Computed values

Within DFT (LDA), P substituting for N (site 4 of 5) in Hf8CN5 (P1) (1 in 10) (remark: doubtful: it includes the strain energy of another functional's geometry) is found to have an energy of substitution of 3.86 eV.
In substituting for Ge in SnGe2As4 (P-42m) (1 in 8) was studied in MACE-MPA-0 (machine-learned potential), where its energy of substitution equals -0.31 eV.
Within PET-OMat-S (machine-learned potential), Pb_Al (site 2 of 6) in Al6Cu3Ag (P3m1, no. 156) (1 in 18) is found to have an energy of substitution of 1.13 eV.
Within DFT-r2SCAN, Pb_Au in SnAuScS2Se (Cmcm, no. 63) (1 in 6) (remark: doubtful) is found to have an energy of substitution of 0.52 eV.
Within GAM, Ti_Bi in Bi2FeO6 (P4_2/mnm, no. 136) (1 in 8) (remark: doubtful: it includes the strain energy of another functional's geometry) is found to have an energy of substitution of -4.41 eV.
Pb_Cu in GaInCuAgSe4 (I-4, no. 82) (1 in 4) was studied in SG4, where its energy of substitution equals 1.17 eV.
Within DFT-HSE06, La_Sc in MoSc3O6 (R-3, no. 148) (1 in 12) is found to have an energy of substitution of 1.17 eV.
Ti_Y in Ga4PdRh3Y2 (C222, no. 21) (1 in 6) was studied in DFT-r2SCAN, where its energy of substitution equals 2.45 eV.
Within DFT-HSE06, Sn_Al in AlGa3P3Sb (Amm2, no. 38) (1 in 4) is found to have an energy of substitution of 2.10 eV.
Within r2SCAN+D3(BJ), vanadium incorporated on the tantalum sublattice in SnTaHfSe6 (P3m1, no. 156) (1 in 4) (remark: doubtful: the cell may not be fully relaxed) is found to have an energy of substitution of -0.45 eV.
Within DFT-r2SCAN, P substituting for O (site 2 of 4) in Ba4Ti3O10 (Fmm2) (1 in 20) is found to have an energy of substitution of 5.46 eV.
Cd_Zn in Zn2Pt7Ca3 (C2/m, no. 12) (1 in 6) was studied in MACE-MPA-0 (machine-learned potential), where its energy of substitution equals 0.87 eV.
Within DFT-r2SCAN, Au_Pd in Ga2Pd3Ba (P6/mmm, no. 191) (1 in 18) is found to have an energy of substitution of 0.70 eV.
Within MACE-MPA-0 (machine-learned potential), Se_Sb (site 3 of 3) in AlGa6As4Sb3 (Cm, no. 8) (1 in 9) is found to have an energy of substitution of -0.55 eV.
Within DFT-r2SCAN, I_Te (next to 3 La, 1 Sc and 2 Y) in ScY2La3Te6 (P-1, no. 2) (1 in 18) is found to have an energy of substitution of 1.26 eV.
Co_Pt (12-fold site) in Pt3Ti5 (P-4m2, no. 115) (1 in 12) was studied in MACE-MPA-0 (machine-learned potential), where its energy of substitution equals 1.63 eV.
Pb_Na in SnNa2F6 (P-31m, no. 162) (1 in 6) was studied in DFT-HSE06 (remark: doubtful: it includes the strain energy of another functional's geometry), where its energy of substitution equals 4.63 eV.
La_Y in double perovskite YBa2SbO6 (1 in 4) was studied in GAM (remark: doubtful: it includes the strain energy of another functional's geometry), where its energy of substitution equals 0.67 eV.
Within DFT-HSE06, Zr_Ta in Al6VTa (P4/mmm, no. 123) (1 in 4) (remark: doubtful: it includes the strain energy of another functional's geometry) is found to have an energy of substitution of -0.28 eV.
Within SOGGA, Mg_Co in Heusler GaMnCo2 (Fm-3m, no. 225) (1 in 16) (remark: doubtful: it includes the strain energy of another functional's geometry) is found to have an energy of substitution of 1.69 eV.
S_O (site 5 of 6) in Ti4Bi2O11 (P-1, no. 2) (1 in 22) was studied in MACE-MPA-0+D3(BJ) (machine-learned potential), where its energy of substitution equals 4.13 eV.
Within SCAN, Li_Au in SnAu2Mg (P4/mmm, no. 123) (1 in 16) (remark: doubtful: it includes the strain energy of another functional's geometry) is found to have an energy of substitution of -0.60 eV.
Within AM05, Cs substituting for K in KAuS3 (C2/c) (1 in 6) (remark: doubtful: it includes the strain energy of another functional's geometry) is found to have an energy of substitution of -0.18 eV.
Cd substituting for Mg in MgTiZn6 (P4/mmm) (1 in 4) was studied in r2SCAN+SOC (remark: doubtful: it includes the strain energy of another functional's geometry), where its energy of substitution equals 0.51 eV.
Au_Cu in Cu4YMg (F-43m, no. 216) (1 in 16) was studied in DFT-HSE06, where its energy of substitution equals -0.77 eV.
Within DFT-r2SCAN, Ru substituting for Nb in KNaLaNbO5 (P4/nmm) (1 in 4) is found to have an energy of substitution of 7.28 eV.
Ru_Rh (site 2 of 2) in Rh6NbHf (P-6m2, no. 187) (1 in 18) was studied in DFT (LDA) (remark: doubtful: it includes the strain energy of another functional's geometry), where its energy of substitution equals 0.72 eV.
Within DFT-r2SCAN, La substituting for Ba (9-fold site) in BaGe2 (Pnma) (1 in 16) is found to have an energy of substitution of 0.43 eV.
Na_La in tetragonal VLaO4 (I4_1/amd, no. 141) (1 in 6) was studied in DFT-PBEsol, where its energy of substitution equals 10.07 eV.
Pb_Tl (site 2 of 2) in InTl2YBr6 (R3, no. 146) (1 in 6) was studied in DFT-HSE06 (remark: doubtful: it includes the strain energy of another functional's geometry), where its energy of substitution equals 1.96 eV.
Within AM05, Cu_Ni in Al5NiIrRu3 (P4mm, no. 99) (1 in 4) (remark: doubtful: it includes the strain energy of another functional's geometry) is found to have an energy of substitution of 0.65 eV.
Within DFT-PBEsol, N_S (5-fold site) in SnGe3S2Te2 (Pm, no. 6) (1 in 8) is found to have an energy of substitution of 1.76 eV.